First-principles data

Formula  Symmetry  System  Functional  Remark  Electron affinity [eV]
InGaSb2  Pmc21  (010) surface, 7.7 Å film  rev-vdW-DF2  -  4.15
orthorhombic RaMg2S3 (radium magnesium sulfide)  Immm  (010) slab, 10.4-Å-thick slab  HISS  -  2.14
rhombohedral La2SeF2Cl2  R-3m  two-dimensional (2D) nanosheet, N = 2 layers  HSE06+D3  -  3.60
orthorhombic In3P2Sb  Cmc21  (110) slab, 12.7-Å-thick slab  DFT-r2SCAN  -  3.94
monoclinic Pb2HgS2I2  C2/m  (010) slab, 11.1-Å-thick slab  HISS  -  3.26
TlAsSe3  P21  (100) surface, 19.1 Å film  DFT-HSE06  -  3.58
tetragonal Sn2SiGe3  I-4m2  (100) slab, 4.2 Å layer with hydrogen surface passivation  DFT-PBEsol  -  3.61
CsSnSb  P63mc  (11-20) surface, 6.7 Å film  WC  -  1.84
monoclinic ordered Sn0.5Ge0.5Se0.5Te0.5  Cc  (010) slab, 4.2-Å-thick slab  HISS  -  3.80
antiperovskite Sr3GeO  Pnma  (100) slab, 10.6-Å-thick slab  DFT-r2SCAN  -  1.71
scheelite-type RbO4I  -  (100) slab, 9.0-Å-thick slab  DFT-PBEsol  -  5.29
NaHgPS4  I-4  (100) surface, 12.7 Å film  DFT (LDA)  doubtful: the cells may differ in a second way, such as a distortion that only some of them made, so their differences needn't come from the stated change  3.37
trigonal BaFeTeO6  P312  (11-20) slab, 7.6-Å-thick slab  DFT-HSE06  doubtful: the k-mesh, or the interpolation on it, may be too coarse  7.23
PbSn4Se5  C2/m  (100) surface, 12.2 Å film  LAK  doubtful: the cells may differ in a second way, such as a distortion that only some of them made, so their differences needn't come from the stated change  3.92
trigonal HgAs2 (mercury arsenide)  P-3m1  (11-20) slab, 9.2-Å-thick slab  optB88-vdW  -  4.06
monoclinic BiTaO4 (bismuth tantalum oxide)  Cm  (010) slab, 3.9-Å-thick slab  TM  -  3.23
trigonal InGeTe3  P-31m  two-dimensional (2D) nanosheet, N = 2 layers  DFT (LDA)  -  4.79
rhombohedral intermetallic Sr4HgPb2  R-3m  (11-20) slab, 8.5-Å-thick slab  DFT-HSE06  -  2.92
monoclinic LiLa2SbO6  P21/c  (010) slab, 8.6-Å-thick slab  DFT-r2SCAN  -  2.98
monoclinic Y2NiF8 (yttrium nickel fluoride)  C2/m  (110) slab, 5.5-Å-thick slab  SOGGA  -  4.21
monoclinic ordered Sn0.5Ge0.5S0.5Se1.5  Cm  two-dimensional (2D) nanosheet, N = 2 layers  HSE06+D3(BJ)  doubtful  5.29
orthorhombic ordered In0.8Ga0.2P0.8Sb0.2  Imm2  (100) slab, 8.4-Å-thick slab  DFT-HSE06  -  3.71
monoclinic ordered Zr0.5Ti0.5I2  Cm  two-dimensional (2D) nanosheet, N = 3 layers  DFT (LDA)  doubtful  4.09
tetragonal Sr2CuCrO3S  P4/nmm  (100) slab, 3.9-Å-thick slab  r2SCAN+rVV10  -  1.41
rhombohedral RbLaSe2 (rubidium lanthanum selenide)  R-3m  (11-20) slab, 17.6-Å-thick slab  DFT-PBEsol  -  2.35
orthorhombic K5H4F  Immm  (100) slab, 7.8-Å-thick slab  DFT (LDA)  -  1.09
monoclinic Ba2SrIn2As4 (barium strontium indium arsenide)  C2/m  (010) slab, 4.3-Å-thick slab  DFT-PBEsol  -  2.71
ZnAlPS  R3m  (11-20) surface, 17.2 Å film  DFT-r2SCAN  -  3.80
tetragonal ordered Sn0.8Ge0.2Se  I4  (100) slab, 13.9-Å-thick slab  DFT (LDA)  -  4.17
orthorhombic ordered Sn0.25Si0.75  Pmmn  (100) slab, 10.1 Å layer with hydrogen surface passivation  DFT-HSE06  -  3.32
monoclinic Y3Sc2AlN6 (yttrium scandium aluminum nitride)  C2/m  (010) slab, 14.7-Å-thick slab  DFT (LDA)  -  2.97
KNaPdSe2  Cmc21  (110) surface, 3.6 Å film  WC  -  2.38